a mean-field microkinetic model on optB88-vdW//rev-vdW-DF2 (worse than guessing on published processes) run on thermal ALD recipe for Ir on Ir(111) (Ir(Me-amd)(CO)₂ pulse, purge, H₂O₂ pulse, purge), doses: 10 Pa for 2 s then 100 Pa for 10 s, with 5 s purges, Me-amd: N,N'-dimethylacetamidinate (remark: this model missed its lab check; the model has no sink for the precursor's carbon, so any that stays limits growth; self-limited growth, with solid C favoured) finished: net GPC (Ir, 200 °C) = 3.7 atoms/nm²